Calculated properties

compound, symmetry, case, method, remark, E_f [eV]
Ge2Si5, Cm, "neutral Ge monovacancy (site 3 of 4), 42-atom host supercell, Si-rich regime", SCAN, doubtful: it includes the strain energy of another functional's geometry, 3.75